Calculated properties

* AlNiCu [P4mm]: hybrid DFT (HSE06) density of states within about 0.2 eV of the Fermi level 0.319 states/eV per atom
* ZrAg5 [Cmmm], on the lattice of ZrPd5: AM05 density of states within about 0.2 eV of the Fermi level 0.681 states/eV per atom
* Ti3Ru [#71], +2% (001) biaxial strain, out-of-plane dimension fixed: r²SCAN+SOC density of states within about 0.2 eV of the Fermi level 1.029 states/eV per atom, mean Fermi velocity 2.610 10⁵ m/s
* Hf2Ti2O [#164]: r²SCAN-L density of states within about 0.2 eV of the Fermi level 0.806 states/eV per atom